Simulation summary

ωB97M-V/SMD//B3LYP-D4 gives W–O bond cleavage in WO2(OH)-OWO2OH (a cluster model of WO3) by H2O2 in aqueous solution with the reagent's O–O bond left intact (3 additional explicit H₂O, etchant at 1 mol L⁻¹, path starting with binding of the new group at the metal center) (remark: this method missed its lab check; includes the metal's uptake of water; the metal may hold too few waters; forms with a further bridge, which can be much lower, were left out) a relative electronic energy of intermediate 3 (bond intact, new non-water group bound to the metal) vs. separated reactants of -125.7 kJ mol⁻¹, an electronic energy of the fourth transition state (hydrogen transfer) relative to the isolated reactants of -61.5 kJ mol⁻¹, an electronic energy of the fourth intermediate relative to the separated reactants (with the bond whole and a new group other than water on the metal) of -111.4 kJ/mol, an electronic energy of TS5 (W–O bond cleavage) relative to the separated reactants of -85.4 kJ mol⁻¹ and an electronic energy of the post-reaction complex with respect to the separated reactants of -100.1 kJ mol⁻¹.